According to r2SCAN on r2SCAN+rVV10 geometries, a free-standing (-111) slab of monoclinic (P21/c) ZrO2 with 6 cation layers (with 2 H2O taken up on each face, doped with 1 Ti for Zr per 44 Å² cell, dopants in the outermost cation layer) (remark: not checked against measurements; sensitive to the arrangement of H) has a doping-induced change in the vacuum level difference (dopant-side surface minus opposite surface) of -0.25 eV.
According to LDA on r2SCAN+rVV10 geometries, a free-standing (101) film of 6 cation layers cut from tetragonal (P42/nmc) Hf0.5Zr0.5O2 (indexed on a 3.6 × 3.6 × 5.2 Å cell, Hf and Zr in alternate planes, with 2 H2O taken up on each face, doped with 2 Y for Hf and 1 O vacancy per 45 Å² cell, dopants in the middle layers) (remark: not checked against measurements; sensitive to the arrangement of H; its sign can depend on which middle layer the dopants took) has a vacuum-level step of the doped film minus that of the undoped film (each as the originally higher-level face minus the other) of 0.23 eV.
At the r2SCAN+rVV10 level, an unsupported (101) nanosheet comprising 6 cationic layers of t-HfO2 (P42/nmc) (indexed on a 3.6 × 3.6 × 5.2 Å cell, with 2 H2O taken up on each face, doped with 1 Ti for Hf per 45 Å² cell, dopants in the second cation layer at the face with the lower vacuum level before doping) (remark: not checked against measurements; the doped film is only metastable; sensitive to the arrangement of H) shows a vacuum-level step of the doped film minus that of the undoped film (each as the originally higher-level face minus the other) of 0.48 eV.
At the LDA on r2SCAN+rVV10 geometries level, an unsupported (101) nanosheet comprising 6 cationic layers of t-Hf0.5Zr0.5O2 (P42/nmc) (indexed on a 3.6 × 3.6 × 5.2 Å cell, Hf and Zr in alternate planes, with 2 H2O taken up on each face, doped with 2 La for Hf and 1 O vacancy per 45 Å² cell, dopants in the second cation layer at the face with the higher vacuum level before doping) (remark: not checked against measurements; sensitive to the arrangement of H) shows a vacuum-level step of the doped film minus that of the undoped film (each as the originally higher-level face minus the other) of 0.59 eV.
According to LDA on r2SCAN+rVV10 geometries, an unsupported (101) nanosheet comprising 6 cationic layers of t-HfO2 (P42/nmc) (hkl with respect to a = 3.6 Å, b = 3.6 Å, c = 5.2 Å, both faces with 2 adsorbed H2O, 2 Gd on Hf sites and 1 O vacancy per 45 Å² supercell, dopants at the film centre) (remark: not checked against measurements; the doped film is only metastable; sensitive to the arrangement of H; its sign can depend on which middle layer the dopants took) has a vacuum-level step of the doped film minus that of the undoped film (each as the originally higher-level face minus the other) of 0.73 eV.